Computed values

Within r2SCAN molecular dynamics, the recoil ejection of H from the surface of H-passivated Si(110) (initially one H per top-layer Si) with HCl added at a coverage of 2.4 nm⁻² (PKA: outermost H with 1 H–Si bond to the surface, E$_{PKA}$ = 4.033 eV, direction: outward normal, cell: 1.25 nm², temperature: 0 K, one trajectory) is found to have a kinetic energy of the H along the normal (at 2.03 fs) of 2.99 eV, a kinetic energy of the H along the normal (at 4.58 fs) of 1.49 eV, a kinetic energy of the H along the normal (at 8.29 fs) of 0.64 eV and a kinetic energy of the H along the normal (at 13.4 fs) of 0.32 eV.

Br at the Σ5 symmetric tilt grain boundary on the (310) plane with [001] tilt axis in fcc Cu (one impurity atom per 0.81 nm²) was studied in r²SCAN (remark: not checked against measurements), where its free-surface segregation energy from a substitutional site in bulk Cu (negative if bound) (solute left where the cleavage finds it) equals -4.44 eV.

Within r2SCAN+rVV10, the reaction Zn(C2H5)2(g) → ZnC2H5* + C2H5* (dissociative adsorption; ZnC2H5 goes to the N atom and C2H5 to the Al atom) at two bonded surface atoms (bare Al and bare N) on clean AlN(11$\bar{2}$0) surface (1.07 nm² supercell) (remark: not checked against measurements) is found to have an adsorption energy before reaction (negative if bound) of -2.32 eV.

Within harmonic transition-state theory on rev-vdW-DF2, the reaction Si2H6* → 2 SiH3* on Ni-terminated δ-Ni2Si(100) (axes b < a < c) precovered with 13.4 Si per nm² (1.05 nm² cell) (remark: this method missed its lab check on clean surfaces' barriers; the surface itself rearranges) is found to have a log10 of the backward rate constant in s⁻¹ (300 °C, per site at unit coverages) of -10.9.